We ran DFT (LDA) on PdPt3SiGe3 (space group I4mm) (remark: doubtful: it includes the strain energy of another functional's geometry) and found that its energy relative to the composition-weighted average of Pd4SiGe3 and Pt4SiGe3 in their I4mm forms is -1.475 meV per atom.